DFT results

When a vacuum-separated HfO2 (011) slab containing 5 cation planes and constructed from the non-centrosymmetric orthorhombic structure (space group Pca2_1) (polar axis c, bare) is calculated with r²SCAN+rVV10 (remark: not checked against measurements; it may have no barrier to the lower form; only metastable), the vacuum level of the positively polarized surface relative to the negatively polarized surface is -1.55 eV.

We ran HSE06 on r²SCAN+rVV10 geometries on a free-standing (111) film of 3 cation layers cut from polar orthorhombic (Pca21) ZrO2 (polar axis c, with 4 H2O taken up on each face and 1 × (H⁺ taken off on the positive face and H⁺ added on the negative face) per 46 Å² cell) (remark: not checked against measurements; some molecules are loosely bound and turn easily; sensitive to the arrangement of H) and found that its vacuum level of the positively polarized surface relative to the negatively polarized surface is 0.73 eV.